DFT results

[r2SCAN] amorphous InGaZnO4 quenched at 3 K/ps, O atom (bonded to 2 In and 1 Ga; to 1 In, 1 Ga and 1 Zn without the defect; 3.72 Å from the defect) at an O vacancy (charge 0; the missing O was bonded to 2 In and 1 Zn; nearest metals In at 1.8 Å, In at 1.9 Å, Zn at 2.0 Å, Ga at 3.0 Å and Zn at 3.4 Å) (remark: not checked against measurements; a learned potential made the glass; with the core hole its sign may differ): initial-state ΔBE(O 1s) vs. the O mean in the defect-free film = -0.31 eV, initial-state chemical shift of the O 1s XPS binding energy from the same atom's defect-free value = -0.21 eV
[r2SCAN] amorphous In-Zn oxide (In:Zn = 1:1), O atom (bonded to 4 In; 3.93 Å from the defect) at an O vacancy holding one H (charge -1; as H on metal; the missing O was bonded to 3 In and 1 Zn; nearest metals In at 1.7 Å, In at 2.3 Å, In at 2.5 Å, In at 2.5 Å and Zn at 3.5 Å) (remark: not checked against measurements; a learned potential made the glass; it may ionize in a larger cell; metals trap two of the electrons, and in HSE06 such forms are almost never as stable as charge +1; without the cell's charged background, about 0.2 eV higher per unit of positive charge; with the core hole its sign may differ): initial-state ΔBE(O 1s) vs. the O mean in the defect-free film = -0.26 eV, initial-state chemical shift of the O 1s XPS binding energy from the same atom's defect-free value = -0.10 eV
[r2SCAN] amorphous oxide with a metal composition of In:Ga:Zn = 2:1:3, O atom (bonded to 1 In and 3 Zn; 3.35 Å from the defect) at interstitial H (charge +1; as a hydroxyl; nearest metals Zn at 2.3 Å, Zn at 2.3 Å, Zn at 2.7 Å, Zn at 2.7 Å and Ga at 2.8 Å) (remark: not checked against measurements; a learned potential made the glass; without the cell's charged background, about 0.2 eV higher per unit of positive charge; with the core hole its sign may differ): initial-state ΔBE(O 1s) vs. the O mean in the defect-free film = 0.15 eV, initial-state chemical shift of the O 1s XPS binding energy from the same atom's defect-free value = 0.42 eV
[r2SCAN] amorphous Ga-Zn oxide (Ga:Zn = 5:1), O atom (bonded to 3 Ga; 3.44 Å from the defect) at interstitial H (charge +1; as a hydroxyl; nearest metals Ga at 2.5 Å, Ga at 2.5 Å, Zn at 2.6 Å, Zn at 2.9 Å and Ga at 3.1 Å) (remark: not checked against measurements; a learned potential made the glass; without the cell's charged background, about 0.2 eV higher per unit of positive charge; with the core hole its sign may differ): initial-state ΔBE(O 1s) vs. the O mean in the defect-free film = 0.76 eV, initial-state chemical shift of the O 1s XPS binding energy from the same atom's defect-free value = 0.19 eV
[r2SCAN] amorphous oxide with a metal composition of In:Ga:Zn = 1:1:2, O atom (bonded to 3 In and 1 Zn; 3.33 Å from the defect) at interstitial H (charge -1; as H on metal; nearest metals Zn at 1.7 Å, Zn at 1.7 Å, Ga at 2.5 Å, Zn at 3.0 Å and Ga at 3.2 Å) (remark: not checked against measurements; a learned potential made the glass; usually not the lowest form at this charge; without the cell's charged background, about 0.2 eV higher per unit of positive charge; with the core hole its sign may differ): initial-state ΔBE(O 1s) vs. the O mean in the defect-free film = -0.06 eV, initial-state chemical shift of the O 1s XPS binding energy from the same atom's defect-free value = -0.18 eV
[r2SCAN] amorphous oxide with a metal composition of In:Ga:Zn = 4:2:3, O atom (bonded to 2 In and 2 Zn; 3.34 Å from the defect) at interstitial H (charge -1; as H on metal; nearest metals Zn at 1.8 Å, In at 1.9 Å, Zn at 3.0 Å, Zn at 3.1 Å and In at 3.2 Å) (remark: not checked against measurements; a learned potential made the glass; usually not the lowest form at this charge; without the cell's charged background, about 0.2 eV higher per unit of positive charge; with the core hole its sign may differ): initial-state ΔBE(O 1s) vs. the O mean in the defect-free film = -0.16 eV, initial-state chemical shift of the O 1s XPS binding energy from the same atom's defect-free value = -0.08 eV
[r2SCAN] amorphous oxide with a metal composition of In:Ga:Zn = 1:3:2, O atom (bonded to 2 Ga and 1 Zn; to 2 Ga without the defect; 3.32 Å from the defect) at an O vacancy (charge 0; the missing O was bonded to 1 In, 1 Ga and 1 Zn; nearest metals Zn at 1.5 Å, Ga at 1.6 Å, In at 2.5 Å, Ga at 3.1 Å and Ga at 3.1 Å) (remark: not checked against measurements; a learned potential made the glass; with the core hole its sign may differ): initial-state ΔBE(O 1s) vs. the O mean in the defect-free film = -0.58 eV, initial-state chemical shift of the O 1s XPS binding energy from the same atom's defect-free value = -0.15 eV
[r2SCAN] amorphous oxide with a metal composition of In:Ga:Zn = 1:2:1, O atom (bonded to 3 In and 1 Zn; 2.69 Å from the defect) at interstitial H (charge -1; as a hydroxyl; nearest metals Ga at 2.3 Å, In at 2.5 Å, Ga at 2.6 Å, In at 2.8 Å and Ga at 2.9 Å) (remark: not checked against measurements; a learned potential made the glass; it may ionize in a larger cell; metals trap two of the electrons, and in HSE06 such forms are almost never as stable as charge +1; includes a lasting rearrangement of the glass; without the cell's charged background, about 0.2 eV higher per unit of positive charge; with the core hole its sign may differ): initial-state ΔBE(O 1s) vs. the O mean in the defect-free film = 0.08 eV, initial-state chemical shift of the O 1s XPS binding energy from the same atom's defect-free value = -0.18 eV
[r2SCAN] In-Ga-O in the amorphous phase (In:Ga at. ratio 3:1), O atom (bonded to 2 In and 1 Ga; 2.27 Å from the defect) at an O vacancy (charge 0; the missing O was bonded to 3 In and 1 Ga; nearest metals Ga at 1.5 Å, In at 1.8 Å, In at 2.4 Å, In at 3.3 Å and Ga at 3.3 Å) (remark: not checked against measurements; a learned potential made the glass; with the core hole its sign may differ): initial-state ΔBE(O 1s) vs. the O mean in the defect-free film = -0.05 eV, initial-state chemical shift of the O 1s XPS binding energy from the same atom's defect-free value = -0.05 eV
[r2SCAN] In-Ga-O in the amorphous phase (In:Ga at. ratio 1:1), O atom (bonded to 3 In and 1 Ga; 2.94 Å from the defect) at interstitial H (charge -1; as a hydroxyl; nearest metals Ga at 2.5 Å, In at 2.6 Å, Ga at 2.8 Å, In at 3.2 Å and In at 3.3 Å) (remark: not checked against measurements; a learned potential made the glass; metals trap two of the electrons, and in HSE06 such forms are almost never as stable as charge +1; without the cell's charged background, about 0.2 eV higher per unit of positive charge; with the core hole its sign may differ): initial-state ΔBE(O 1s) vs. the O mean in the defect-free film = 0.04 eV, initial-state chemical shift of the O 1s XPS binding energy from the same atom's defect-free value = 0.10 eV
[r2SCAN] amorphous oxide with a metal composition of In:Ga:Zn = 3:2:1, O atom (bonded to 2 In, 1 Ga and 1 Zn; 2.77 Å from the defect) at an O vacancy (charge 0; the missing O was bonded to 2 In and 1 Zn; nearest metals In at 1.6 Å, In at 2.3 Å, Ga at 2.8 Å, Zn at 2.9 Å and Ga at 3.4 Å) (remark: not checked against measurements; a learned potential made the glass; with the core hole its sign may differ): initial-state ΔBE(O 1s) vs. the O mean in the defect-free film = 0.82 eV, initial-state chemical shift of the O 1s XPS binding energy from the same atom's defect-free value = -0.15 eV
[r2SCAN] amorphous oxide with a metal composition of In:Ga:Zn = 3:1:2, O atom (bonded to 3 In; to 3 In and 1 Zn without the defect; 3.56 Å from the defect) at interstitial H (charge +1; as a hydroxyl; nearest metals Zn at 2.2 Å, Ga at 2.5 Å, In at 2.6 Å, In at 2.9 Å and In at 2.9 Å) (remark: not checked against measurements; a learned potential made the glass; without the cell's charged background, about 0.2 eV higher per unit of positive charge; with the core hole its sign may differ): initial-state ΔBE(O 1s) vs. the O mean in the defect-free film = -0.22 eV, initial-state chemical shift of the O 1s XPS binding energy from the same atom's defect-free value = -0.07 eV
[r2SCAN] amorphous oxide with a metal composition of In:Ga:Zn = 3:1:1, O atom (bonded to 3 In; 3.94 Å from the defect) at an O vacancy (charge +2; the missing O was bonded to 2 In and 2 Zn; nearest metals In at 2.0 Å, Zn at 2.3 Å, Zn at 2.3 Å, In at 3.0 Å and Zn at 3.4 Å) (remark: not checked against measurements; a learned potential made the glass; includes a lasting rearrangement of the glass; without the cell's charged background, about 0.2 eV higher per unit of positive charge; with the core hole its sign may differ): initial-state ΔBE(O 1s) vs. the O mean in the defect-free film = 0.00 eV, initial-state chemical shift of the O 1s XPS binding energy from the same atom's defect-free value = 0.12 eV
[r2SCAN] In-Ga-O in the amorphous phase (In:Ga at. ratio 1:5), O atom (of a hydroxyl; neighbours Ga at 1.90 Å (which has 4 O), Ga at 1.93 Å (5 O); H at 0.997 Å; 1.0 Å from the defect) at an O vacancy holding two H (charge +2; as one H on metal and a hydroxyl; the missing O was bonded to 1 In and 3 Ga; nearest metals Ga at 1.9 Å, Ga at 2.2 Å, Ga at 2.3 Å, In at 2.5 Å and Ga at 3.6 Å) (remark: not checked against measurements; a learned potential made the glass; without the cell's charged background, about 0.2 eV higher per unit of positive charge; with the core hole its sign may differ): initial-state ΔBE(O 1s) vs. the O mean in the defect-free film = 1.45 eV, initial-state chemical shift of the O 1s XPS binding energy from the same atom's defect-free value = 1.49 eV
[r2SCAN] amorphous oxide with a metal composition of In:Ga:Zn = 2:1:1, O atom (bonded to 1 In, 1 Ga and 1 Zn; 2.61 Å from the defect) at an O vacancy holding two H (charge 0; as two H on metals; the missing O was bonded to 2 Ga and 1 Zn; nearest metals Ga at 1.9 Å, Zn at 1.9 Å, Ga at 2.2 Å, Ga at 2.8 Å and In at 3.6 Å) (remark: not checked against measurements; a learned potential made the glass; includes a lasting rearrangement of the glass; with the core hole its sign may differ): initial-state ΔBE(O 1s) vs. the O mean in the defect-free film = 0.15 eV, initial-state chemical shift of the O 1s XPS binding energy from the same atom's defect-free value = -0.24 eV
[r2SCAN] In2O3 (amorphous), O atom (bonded to 3 In; 3.83 Å from the defect) at interstitial H (charge -1; as a hydroxyl; nearest metals In at 2.6 Å, In at 2.7 Å, In at 2.8 Å, In at 2.9 Å and In at 2.9 Å) (remark: not checked against measurements; a learned potential made the glass; it may ionize in a larger cell; metals trap two of the electrons, and in HSE06 such forms are almost never as stable as charge +1; includes a lasting rearrangement of the glass; without the cell's charged background, about 0.2 eV higher per unit of positive charge; with the core hole its sign may differ): initial-state ΔBE(O 1s) vs. the O mean in the defect-free film = -0.35 eV, initial-state chemical shift of the O 1s XPS binding energy from the same atom's defect-free value = -0.06 eV